formula, space group, case, experiment, method, remark, result
HfO2, Pca21, "Br migration by the interstitial mechanism, path: the lowest for long-range travel along one line, charge +1", -, DFT (PBEsol), a rival form or path lies close; not checked against measurements, "migration volume (positive if pressure raises the barrier) -1.6 Å3; dE_m/dε for in-plane biaxial strain, (001) plane (ε > 0 in tension) 117 meV/%; strain coefficient of the migration energy under uniaxial tension along [100] 61 meV/%"
"antipolar orthorhombic Hf0.5Zr0.5O2 (space group Pbca) in which lanthanum and yttrium substitute for 6.25% and 6.25% of the cations, respectively, and 3.12% of the oxygen sites are left empty to compensate", -, "fully relaxed, single Hf14Zr14La2Y2O62 SQS", -, DFT (LDA), not checked against measurements, energy referenced to the polar Pca21 structure 0.2 meV per formula unit
Zr at the Σ7 (321)[-111] symmetric tilt grain boundary in bcc Mo, -, "substituting on the most compressed Mo site, one solute atom per 0.93 nm²", -, DFT (r2SCAN), this method missed its lab check, impurity segregation energy with respect to the substitutional position in bulk Mo (negative = attractive) 0.37 eV
Si, -, "Ta interstitial, charge +1, spin 1, about C3v symmetry, nucleus: Si with 4 Si at 2.34 to 2.46 Å and 1 Ta at 2.81 Å, 2.81 Å from the atom with the most spin, mean of 3 alike", -, r²SCAN on HSE06 geometries, the ground state is unsure; sensitive to the k-mesh, N↑ − N↓ in the atom's Voronoi cell 0.060 electrons
the aqueous equilibrium [ReO3(OH)(H2O)] ⇌ [ReO4]⁻ + H2O + H⁺, -, -, -, LC-ωPBE-D3(BJ)/SMD//B3LYP-D4 with no outer waters and a literature proton hydration energy, the same calculation in ωB97M-V/SMD missed its lab check; the method's mean absolute error on like measurements is 4.1 log units, pKa (25 °C) -9.4
"e + Zr(NH2) → Zr+ + NH2- + e (ion-pair production, gas phase)", -, -, -, CCSD(T)//ωB97X-D3(BJ), not checked against measurements; a ground state's spin is unsure; an atom's spin-orbit lowering may be too small, thermodynamic threshold energy at 0 K 9.94 eV
3C-SiC (F-43m) containing 1.5×10²¹ cm⁻³ of substitutional Sn_C (3.12% of the C sublattice), -, "periodically doped with neutral impurities, r2SCAN cell parameters from before doping, excluding SOC", -, DFT (r2SCAN), not checked against measurements; the valence band edge is ill-defined, theoretical mean energy of the second-lowest impurity band in the gap (above the valence band edge) 0.83 eV; theoretical bottom of the second-lowest impurity band in the gap (above the valence band edge) 0.69 eV; theoretical top of the second-lowest impurity band in the gap (above the valence band edge) 1.03 eV; filling of the second-lowest impurity band in the gap 100 %; share on Sn of the second-lowest impurity band in the gap 32 %; share on Sn's neighbors of the second-lowest impurity band in the gap 19 %
amorphous In-Zn oxide (In:Zn = 1:1), -, "O atom (bonded to 1 In and 3 Zn; 2.86 Å from the defect) at interstitial H (charge +1; as a hydroxyl; nearest metals Zn at 2.5 Å, Zn at 2.5 Å, In at 2.8 Å, In at 2.9 Å and In at 3.1 Å)", -, HSE06 on r²SCAN geometries, such values missed their lab check; a learned potential made the glass, ¹⁷O quadrupolar coupling constant C_Q -2.51 MHz
Co6LiGe6, #191, r²SCAN geometry, -, DFT (r2SCAN), -, "ρλ along the a axis at constant λ 40.6 ×10⁻¹⁶ Ω m²; c-axis ρ₀λ figure of merit in the constant-mean-free-path approximation 6.80 ×10⁻¹⁶ Ω m²; ρ×λ figure of merit (constant mean free path, from the isotropic average of the conductivity tensor) 15.3 ×10⁻¹⁶ Ω m²"
TaB, #63, -, -, r²SCAN+SOC + Boltzmann transport, the same calculation in r2SCAN missed its lab check, "EMFP at 295 K, ∥ a (ρλ product / phonon-limited resistivity) 15.5 nm; electron mean free path in the b direction at 295 K, as the ρλ product over the electron-phonon resistivity 15.7 nm; electron mean free path λ along c at 295 K, from the ρλ product and the phonon-limited resistivity 15.3 nm; current-weighted electron mean free path along the a axis at 295 K 17.2 nm; current-weighted average electronic mean free path in the b direction at 295 K 17.2 nm; current-weighted average electronic mean free path in the c direction at 295 K 16.8 nm"
FeSi-type AlPt, -, -, a = 4.866 Å (FeSi type), DFT (PBEsol), -, length of lattice vector a 4.8685 Å
C, #227, "Ag at a substitutional site, charge q = 0, 2S = 3", -, hybrid DFT (HSE06), "from a small supercell, whose images affect the defect strongly", Ag self-force constant (same in all directions) 36.9 eV/Å²
NiAs-type LaI, -, r²SCAN geometry, -, HSE06 + Boltzmann transport with a constant mean free path, "the same calculation in r2SCAN missed its lab check; the structure isn't fully relaxed; without dispersion, so weakly bound layers or chains may lie too far apart; so anisotropic that a polycrystal's value can lie far from the mean", "low-field ordinary Hall constant at 295 K for a field applied along the a direction (positive if hole-like) -5.23 ×10⁻¹⁰ m³/C; ordinary weak-field Hall coefficient at 295 K with the field along the c axis (negative for electron-like carriers) -22.4 ×10⁻¹⁰ m³/C; orientation-averaged normal Hall coefficient at 295 K (low field, negative for n-type conduction) -11.0 ×10⁻¹⁰ m³/C"
gas-phase reaction SiHCl3 + CH3OH → SiHCl2OCH3 + HCl, -, -, -, ωB97X-D3(BJ), -, "singlet TS entropy relative to isolated reactants (T = 298 K, p = 1 bar) -162.0 J/(mol K); ZPE contribution to ΔH‡ relative to the separated reactants on the singlet surface -0.1 kJ mol⁻¹"
non-crystalline In-Zn oxide of metal composition In:Zn = 5:1, -, "In atom (neighbours O at 2.11, 2.13, 2.14, 2.19 and 2.24 Å; H at 1.92 Å; nearest metal In at 3.07 Å; 1.92 Å from the defect) at interstitial H (charge -1; as H on metal; nearest metals In at 1.9 Å, In at 1.9 Å, In at 2.1 Å, In at 3.0 Å and In at 3.2 Å)", -, LAK ΔSCF on r²SCAN geometries, "not checked against measurements; a learned potential made the glass; usually not the lowest form at this charge; without the cell's charged background, about 0.2 eV higher per unit of positive charge", In 3d binding energy relative to the average for indium in the defect-free film -0.25 eV
gaseous BH2OC(CF3)(CHC(CF3)(O)), -, 10 Pa in N2 diluent (100 Pa), -, unimolecular rate theory on PBE0-D3(BJ), the same calculation in ωB97M-V missed its lab check on main-group rates; faster routes may be missing, "lg(k_upper / s⁻¹) at 100 °C, one-step unimolecular decomposition, sum over channels -8.0; lg(k_upper / s⁻¹) at 200 °C, one-step unimolecular decomposition, sum over channels -2.9; lg(k_upper / s⁻¹) at 300 °C, one-step unimolecular decomposition, sum over channels 0.4; lg(k_upper / s⁻¹) at 400 °C, one-step unimolecular decomposition, sum over channels 2.8; minimum possible temperature for the overall single-step unimolecular decomposition rate to reach 0.01 s⁻¹ 225 °C"
low-density amorphous InGaZnO4 (5.53 g/cm³), -, "In atom (neighbours O at 2.02, 2.07, 2.12, 2.13 and 2.64 Å; nearest metal Zn at 3.03 Å; 2.85 Å from the defect) at interstitial H (charge +1; as a hydroxyl; nearest metals Ga at 2.3 Å, Ga at 2.3 Å, Zn at 2.5 Å, In at 2.9 Å and In at 3.0 Å)", -, LAK on r²SCAN geometries, "such values missed their lab check, which had only other elements; a learned potential made the glass; includes a lasting rearrangement of the glass", C_Q(¹¹⁵In) -302 MHz; electric field gradient asymmetry parameter 0.25
amorphous In-Ga-Zn oxide (In:Ga:Zn = 2:1:3), -, "O atom (bonded to 2 In and 2 Zn; 2.43 Å from the defect) at an O vacancy holding one H (charge -1; as H on metal; the missing O was bonded to 2 In and 2 Zn; nearest metals Zn at 1.9 Å, In at 1.9 Å, Zn at 2.3 Å, In at 2.6 Å and Zn at 3.7 Å)", -, DFT (r2SCAN), "not checked against measurements; a learned potential made the glass; it may ionize in a larger cell; metals trap two of the electrons, and in HSE06 such forms are almost never as stable as charge +1; without the cell's charged background, about 0.2 eV higher per unit of positive charge; with the core hole its sign may differ", initial-state O 1s core-level binding energy shift relative to the O average in the defect-free film 0.43 eV; change in the atom's initial-state O 1s binding energy on introducing the defect 0.48 eV
PF3(a) → PF2(a) + F(a) on the Rh(111) facet, -, -, -, harmonic transition-state theory on rev-vdW-DF2, this method missed its lab check on barriers, "log10(k_f/s⁻¹) at 200 °C 2.5; log10(k_f/s⁻¹) at 300 °C 4.4; log10(k_f/s⁻¹) at 400 °C 5.6; 300 °C reverse rate constant per site at unit coverages, log10(k/s⁻¹) 7.5; log10 of the reactive sticking coefficient at 300 °C 0.0"
gas-phase reaction Cr(PF3)3 → Cr(PF3)2 + PF3, -, -, -, CCSD(T)//PBE0-D3(BJ), a ground state's spin is unsure; a large T1 diagnostic, BDE_298 108.5 kJ mol⁻¹
gas-phase ion-pair formation e⁻ + TiCl4(NMe3) → TiCl3(NMe3)⁺ + Cl⁻ + e⁻, -, -, -, B2GP-PLYP-D3(BJ)//ωB97X-D3(BJ), not checked against measurements, thermodynamic threshold energy at 0 K 6.45 eV
Pt, #225, "(111)[-1-12] shear loading, all other σ_ij = 0", -, DFT (r2SCAN), "a lower, probably false magnetic state was set aside", relative change in shear-plane spacing at 1.4% shear strain 0.1 %; relative change in shear-plane spacing at 3.5% shear strain 0.5 %
TiP2, #62, "DFT-r2SCAN optimised structure, b_0 < a_0 < c_0", -, PBEsol + Boltzmann transport with a constant relaxation time, the same calculation in r2SCAN missed its lab check on Hall coefficients for a constant mean free path; so anisotropic that a polycrystal's value can lie far from the mean, "low-field ordinary Hall constant at 295 K for a field applied along the a direction (positive if hole-like) 4.86 ×10⁻¹⁰ m³/C; ordinary R_H at 295 K (H ∥ b, low-field limit, negative if electron-like) -19.0 ×10⁻¹⁰ m³/C; ordinary weak-field Hall coefficient at 295 K with the field along the c axis (negative for electron-like carriers) -5.05 ×10⁻¹⁰ m³/C; orientation-averaged normal Hall coefficient at 295 K (low field, negative for n-type conduction) -6.39 ×10⁻¹⁰ m³/C"
Pca2_1 Hf0.5Zr0.5O2 (011) slab in vacuum (6 cation layers), -, "adsorbate-free, polar along c, Hf and Zr ordered in alternate layers", -, LDA on r²SCAN+rVV10 geometries, not checked against measurements, "bulk energy difference ΔE, parent phase minus monoclinic (P21/c) phase 43.3 meV per cation"